DFT results

Within HSE06, an interstitial Li atom (Li_{i}) in wurtzite MgSe is found to have a transition level above valence band (+1/0) of 3.62 eV and a transition level below conduction band (+1/0) of 0.07 eV.

Within r2SCAN+rVV10 with HSE06 band edges, an interstitial H atom (H_{i}) in Bi4Au3Sm3 [#220] (remark: 4f levels left out) is found to have a transition level above valence band (+1/0) of 0.68 eV and a transition level below conduction band (+1/0) of 0.09 eV.

Within HSE06, a F-for-S substitution (F_{S}) in SrLi2GeS4 [#121] is found to have a transition level above valence band (+1/-1) of 2.11 eV and a transition level below conduction band (+1/-1) of 1.14 eV.

Within HSE06, O on F's site in BaAl(BO3)F2 [P-62c] is found to have a transition level above valence band (+1/0) of 1.84 eV, a transition level below conduction band (+1/0) of 6.46 eV, a transition level above valence band (0/-1) of 2.91 eV and a transition level below conduction band (0/-1) of 5.40 eV.

A Ge-site vacancy (V_{Ge}) in ZrGeO4 [#88] was studied in r2SCAN with HSE06 band edges, where its transition level above valence band (-1/-2) equals 2.29 eV, its transition level below conduction band (-1/-2) equals 3.48 eV, its transition level above valence band (-2/-4) equals 2.39 eV and its transition level below conduction band (-2/-4) equals 3.39 eV.

A Mg-for-Ac substitution (Mg_{Ac}) in ZrAc2Cs2Se6 [#12] was studied in r2SCAN+rVV10 with HSE06 band edges, where its transition level above valence band (+3/+1) equals 0.30 eV, its transition level below conduction band (+3/+1) equals 2.38 eV, its transition level above valence band (0/-1) equals 1.06 eV and its transition level below conduction band (0/-1) equals 1.62 eV.

Within DD-RSH-CAM, a Li-for-Mg substitution (Li_{Mg}) in Mg3Sb2 [#164] (1a position with (x, y, z) = (0, 0, 0)) is found to have a transition level above valence band (0/-1) of 0.00 eV and a transition level below conduction band (0/-1) of 0.62 eV.

A vanadium-for-Bi substitution in Bi2AgSe3Cl [#11] (2e site (0.53, 0.25, 0.34)) was studied in HSE06, where its transition level above valence band (+1/0) equals 0.20 eV, its transition level below conduction band (+1/0) equals 0.90 eV, its transition level above valence band (0/-1) equals 0.59 eV and its transition level below conduction band (0/-1) equals 0.51 eV.

A Cu-site vacancy (V_{Cu}) in MgCu2SiTe3S [#8] was studied in r2SCAN+rVV10 with HSE06 band edges, where its transition level above valence band (0/-1) equals 0.06 eV and its transition level below conduction band (0/-1) equals 1.66 eV.

Within r2SCAN+rVV10 with HSE06 band edges, N on Se's site in SrIn2Se4 [Fddd] (site 32h at 0.01 0.0 0.16) is found to have a transition level above valence band (0/-1) of 0.87 eV and a transition level below conduction band (0/-1) of 1.68 eV.

Within HSE06, a Tb-for-Sr substitution (Tb_{Sr}) in Zn4Cu2Sr9O14 [#12] (site multiplicity 4, Wyckoff letter i, coordinates 0.19, 0, 0.73) (remark: 4f levels left out) is found to have a transition level above valence band (+1/-1) of 3.30 eV and a transition level below conduction band (+1/-1) of 0.33 eV.

In on Cd's site in AgCuCdGeSe4 [I-4] was studied in r2SCAN+rVV10 with HSE06 band edges, where its transition level above valence band (+1/0) equals 0.81 eV and its transition level below conduction band (+1/0) equals 0.01 eV.